Simulation summary

Formula & Symmetry & Case & Method & Remark & Result & experiment \\
\hline
Ag3SbO4 & P-43n & +2% uniaxial strain along [110] & HSE12 & - & E(ε) − E(0) 0.558 meV atom⁻¹; uniaxial stress σ (positive in tension) 0.521 GPa & - \\
ScAgTe₂ & #160 & - & r2SCAN+D3(BJ) & - & heat of formation -0.92 eV per atom & - \\
Sc₂Ni₂Sn & #71 & - & DFT (r2SCAN) & - & heat of formation -0.59 eV per atom & - \\
TaPd₂Ni & #123 & -3.6% biaxial strain in the (001) plane, other dimensions held & hybrid DFT (HSE06) & - & density of electronic states g(E) within roughly 0.2 eV on either side of the Fermi level 0.535 states/eV per atom; spin polarization near EF 75.92 %; maximum local spin moment 0.427 μB; E(ε) − E(0) 64.09 meV atom⁻¹; average in-plane stress (σxx + σyy)/2 (tensile > 0) -22.06 GPa & - \\
LiHfNO & Pmmn & - & DFT-PBEsol & - & V/N 10.6 Å3/atom & - \\
Cd₃HgSb₄AsP₃ & #8 & - & DFT-PBEsol & - & polycrystalline longitudinal elastic wave velocity vl 3.050 km/s; polycrystalline shear wave velocity 1.511 km/s; θD from elastic constants 177.2 K & - \\
CoBi & #194 & - & DFT-PBEsol & - & θD from elastic constants 280.1 K & - \\
SrCa₃Ag & #221 & - & PET-OMAD-S (machine-learned potential) & - & polycrystalline longitudinal elastic wave velocity vl 3.698 km/s; polycrystalline shear wave velocity 1.951 km/s; θD from elastic constants 190.6 K & - \\
Sb₂S₅ & #15 & - & DFT (r2SCAN) & - & avg. 1NN shell distance (S site) 2.616 Å & - \\
Cd₈S₇O & #156 & - & PET-MAD-S 1.6 (machine-learned potential) & - & arithmetic mean of the Voigt and Reuss shear moduli 14.84 GPa; Young's modulus (Voigt–Reuss–Hill average) 41.37 GPa; maximum zone-centre phonon frequency ω_max of the modelled cell 399.5 cm-1; VRH Poisson's ratio 0.394; polycrystalline longitudinal elastic wave velocity vl 4.141 km/s; polycrystalline shear wave velocity 1.733 km/s & - \\
Si₂SnGe & #9 & +2% uniaxial strain along [001], other dimensions held & DFT-PBEsol & - & E(ε) − E(0) 4.036 meV atom⁻¹; uniaxial stress σ (positive in tension) 2.680 GPa & - \\
AgInTe₂ & #156 & - & DFT (LDA) & - & calculated band gap 0.00 eV & AgInTe2 (chalcopyrite, I-42d): band gap = 0.95 eV \\
TaMoAu & #65 & - & PET-OMat-S (machine-learned potential) & doubtful: the cell and its end members may not have kept one structure & mixing energy relative to Ta₂Au and Mo₂Au in the Fmmm structure -78.31 meV atom⁻¹ & - \\
YTi₂Rh₃ & #123 & - & PET-OMat-S (machine-learned potential) & - & single-crystal elastic constant C44 43.34 GPa; VRH Poisson's ratio 0.349; polycrystalline longitudinal elastic wave velocity vl 4.968 km/s; polycrystalline shear wave velocity 2.389 km/s; θD from elastic constants 312.8 K & - \\
In₄AlGaN₆ & #6 & +1% uniaxial strain along [100] & DFT (r2SCAN) & - & E(ε) − E(0) 0.833 meV atom⁻¹; uniaxial stress σ (positive in tension) 1.937 GPa & - \\
RuGa2Al6 & P-62m & - & HSEsol & - & density of electronic states g(E) within roughly 0.2 eV on either side of the Fermi level 0.211 states/eV per atom & - \\
BaSrPd₂As₂ & #164 & - & DFT-PBEsol & without LO-TO splitting & highest Γ-point phonon frequency 217 cm-1 & - \\
Na₆AgAuO₂ & #187 & - & hybrid DFT (HSE06) & - & density 3.282 g cm⁻³; mean nearest-neighbor separation 2.457 Å; lattice parameter a 6.705 Å; cell parameter along the c axis 6.171 Å; mean bond length between the Na site and its 2 nearest neighbours 2.230 Å & - \\
TiCoSi & #186 & - & AM05 & - & calculated band gap 0.00 eV & - \\
YAgZn & #187 & - & DFT-PBEsol & - & V/N 20.3 Å3/atom & - \\
Ga3B2P3Sb2 & R3m & +1% biaxial strain in the (0001) plane & PET-OMAD-S (machine-learned potential) & - & lowest zone-center optical phonon frequency (negative if imaginary) 36.41 cm-1 & - \\
Mg₂HgZnSe₄ & #25 & - & PET-OMat-S (machine-learned potential) & - & V/N 27.0 Å3/atom & - \\
BeMgCd₂Te₄ & #111 & -0.8% biaxial strain in the (001) plane & PET-OMAD-S (machine-learned potential) & - & E(ε) − E(0) 0.551 meV atom⁻¹; average in-plane stress (σxx + σyy)/2 (tensile > 0) -0.381 GPa & - \\
ScInGa₂N₄ & #10 & +1% uniaxial strain along [001] & PET-MAD-S 1.6+D3(BJ) (machine-learned potential) & - & V/N 10.6 Å3/atom & - \\
rutile SnO2 & P42/mnm & +2.4% biaxial strain in the (110) plane & hybrid DFT (HSE06) & - & calculated band gap 2.35 eV & SnO2 (P42/mnm): band gap = 3.6 eV (n-type) \\
NbWRuC₃ & #8 & - & DFT-PBEsol & - & polycrystalline longitudinal elastic wave velocity vl 7.658 km/s; polycrystalline shear wave velocity 4.477 km/s; θD from elastic constants 678.8 K & - \\
Cu2SiO3 & Imm2 & - & DFT (r2SCAN) & - & density 5.233 g cm⁻³; mean nearest-neighbor separation 1.767 Å; lattice parameter a 2.830 Å; b 8.754 Å; cell parameter along the c axis 5.205 Å; mean bond length between the O site and its 4 nearest neighbours 1.967 Å & - \\
K2RhO2F & P-3m1 & - & DFT-PBEsol & - & static dielectric constant 8.3 & - \\
WCu₅ & #12 & - & EAM (force field) & - & V/N 13.2 Å3/atom & - \\
Au₄Se₄Br₃Cl & #1 & - & rVV10 & - & me* 0.23 m0 & - \\
Pt₅InAl₄ & #123 & - & hybrid DFT (HSE06) & - & heat of formation -1.02 eV per atom & - \\
Cu3Au-type MnNi₃ & - & +2% uniaxial strain along [110], other dimensions held & hybrid DFT (HSE06) & - & calculated band gap 0.00 eV & unstrained MnNi3 (ordered fcc, Pm-3m): band gap = 0 eV (metallic, no gap) \\